DFT results

Compound & Symmetry & Case & Functional & Result \\
\hline
(1 1 2)-oriented tetragonal CsRb$_{2}$MoO$_{5}$ surface & I4/mcm, no. 140 & on: anion & r2SCAN+U & adsorption energy of atomic hydrogen on a surface anion -2.71 eV \\
triclinic FeGeSi$_{30}$ & P1, triclinic & - & DFT-r2SCAN & E$_f$ 0.08 eV atom⁻¹ \\
trigonal Bi$_4$CaO$_9$ & P-3, trigonal & - & r2SCAN+rVV10 & bulk modulus B$_0$ 57 GPa \\
orthorhombic MnBiSbS$_4$ & Cmc2$_1$, orthorhombic & (130) slab & r2SCAN+rVV10 & surface energy σ 0.49 J m⁻² \\
monoclinic TiCrRbO$_4$ & P2$_1$/m, monoclinic & - & DFT-r2SCAN & ρ 4.12 g/cm^3; energy above the convex hull of competing phases 2 meV/atom; cohesive energy (E$_{coh}$) 5.63 eV atom⁻¹ \\
monoclinic MoPdPb$_2$O$_6$ & P2$_1$/m, monoclinic & - & r2SCAN+rVV10 & bulk modulus B$_0$ 39 GPa \\
Mg2ScO2(BO3) & Pbam & - & DFT-HSE06 & computed band gap E$_g$ 6.61 eV \\
trigonal Cu$_2$SrSiSe$_4$ & P3$_1$21, trigonal & - & r2SCAN+rVV10 & modulus of rigidity (G) 28 GPa; Young's modulus (Y) 73 GPa \\